When an Al atom (bonded to 1 H at 1.63 Å and 3 O at 1.71 to 1.74 Å; bonded to the added H; 2.3 Å into the amorphous Al2O3 from the interface) at an O vacancy with added 2 H (charge 0; 2.2 Å into the amorphous Al2O3 from the interface) in a stack of a-Al₂O₃ on a-SiO₂ is calculated with r2SCAN ΔSCF on HSE06 geometries (remark: atoms' shifts narrowly missed their lab check; one small model of the interface; the frozen core made Al's shifts 12% off in test molecules), the ΔE_B(Al 2p) relative to the same atom in the defect-free system is 0.12 eV. When an Al atom (bonded to 1 F at 1.78 Å and 4 O at 1.79 to 2.04 Å; bonded to the added F; 2.8 Å into the amorphous Al2O3 from the interface) at a regular As-As bond with added F (charge -1; 0.2 Å into the In0.5Ga0.5As from the interface) in a stack of Al₂O₃/As-terminated In₀.₅Ga₀.₅As(001) is calculated with HSE06 ΔSCF (remark: atoms' shifts narrowly missed their lab check; one small model of the interface; the alloy is an ordered stand-in; the passivant doesn't stay bonded at the defect; the frozen core made Al's shifts 12% off in test molecules), the core-level shift (CLS) of Al 2p from its mean binding energy inside the pristine (defect-free) amorphous Al₂O₃ is -0.06 eV.